First-principles data

Al2ZnNi (space group P21/m), biaxial ε∥ = +2%, (010) plane by PET-OMat-S (machine-learned potential) -> atomic volume 14.5 Å3/atom
HfTi3O8 (space group P-4m2), +4.5% shear strain between [110] and [001] by PBE -> shearing stress 1.730 GPa
InPS2 (space group P-6m2) by PBEsol -> density ρ 4.457 g/cm3, mean distance to the closest neighbouring atom 2.509 Å, cell parameter a 3.243 Å, lattice constant c 8.588 Å, P-site bond length averaged over the 6 nearest neighbours 2.429 Å
LiBiO3 (space group R-3c), at 5 GPa by r2SCAN (remark: doubtful) -> mh* (harmonic average over directions) 2.321 m0
WTa (space group P3m1) by PBE (remark: doubtful: it includes the strain energy of another functional's geometry) -> formation enthalpy 0.32 eV per atom
TiZr2Hf2N5 (space group Immm), biaxial ε∥ = -2%, (010) plane by r2SCAN -> computed band gap 0.00 eV
NbWCo4 (space group F-43m), +3% uniaxial strain along [001] by PBEsol -> N(E) within ~0.2 eV of EF 1.677 states/eV per atom, spin polarization near the Fermi level -8.55 %, strain-induced change in total energy 8.527 meV/atom, axial stress under uniaxial loading (tensile positive) 8.104 GPa
CdCl2 (space group R-3m), biaxial ε∥ = -1.5%, (0001) plane by r2SCAN+D3(BJ) -> lowest ω_opt(Γ) (< 0 if imaginary) 137.1 cm⁻¹
TiSiO4 (space group Cmmm) by PBE (remark: without LO-TO splitting) -> highest optical phonon frequency at Γ 827 cm⁻¹
HfMoZr2Te8, sheet by PBEsol -> net magnetization 0.08 μB per atom
MgNi2Ge (space group Fm-3m), with the lattice vectors of Ni2MgSn by LDA -> N(E) within ~0.2 eV of EF 0.627 states/eV per atom, ⟨vF⟩ 5.021 10⁵ m/s, max. atomic spin moment ms 0.000 μB
GeSiO4 (space group P21) by PBEsol -> formation enthalpy -2.28 eV per atom
NbTaO4 (space group Cmmm) by PBEsol -> atomic volume 11.7 Å3/atom
SnCoAg2 (space group Pm), in the ferromagnetic phase by LDA -> N(E) within ~0.4 eV of EF 0.805 states/eV per atom, spin polarization near the Fermi level -53.22 %, max. atomic spin moment ms 1.258 μB
MnPtSb (space group F-43m) by PBE -> N(E) within ~0.2 eV of EF 0.304 states/eV per atom, ⟨vF⟩ 7.070 10⁵ m/s, max. atomic spin moment ms 3.875 μB, ħω_p (directional average) 4.660 eV, orientationally averaged ρλ figure of merit 17.50 10⁻¹⁶ Ω m²; vs expt.: ordered moment 4.02 μB (half-Heusler, for Mn, spin moment only, XMCD sum rules)
CuPbCaO3 (space group Imm2), at 2.5 GPa by PET-OMat-S (machine-learned potential) -> atomic volume 13.9 Å3/atom
AuLiSb (space group P4/nmm) by r2SCAN+D3(BJ) -> N(E) within ~0.4 eV of EF 0.443 states/eV per atom, energy relative to the ordered F-43m structure 126.9 meV/atom
Ca2SiCO6 (space group R32) by PBE -> formation enthalpy -2.50 eV per atom
Al3YO6 (space group R3) by mBJ -> me* 0.59 m0
Co2NiRu (space group P4/mmm), at 6 GPa by MACE-MPA-0 (machine-learned potential) -> atomic volume 11.5 Å3/atom
NiRu3Si4 (space group Pm), biaxial ε∥ = -3.6%, (100) plane by PBEsol -> largest Ru–ligand distance in the first coordination shell 2.469 Å, lattice strain Δd/d0 of the (100) planes 3.341 %
ZrHfGe2O8 (space group Pm) by PBE -> me* 0.70 m0
MoWSe4 (space group P-6m2), biaxial ε∥ = +1.2%, (0001) plane by PET-OMAD-S+D3(BJ) (machine-learned potential) (remark: without LO-TO splitting) -> highest optical phonon frequency at Γ 352 cm⁻¹
Zn3Mg5Se6Te2 (space group P1), ordering with P1 symmetry, 50% of pairs unlike by LDA -> energy relative to the P1 ordering with 58% unlike pairs 14.03 meV/atom